Calculations on RuCuAl₄ (No. 97) (+0.5% axial strain in the [110] direction) with SevenNet-l3i5 (machine-learned potential) yield an energy relative to the unstrained cell of 0.113 meV/atom and a uniaxial stress, positive in tension of 0.457 GPa.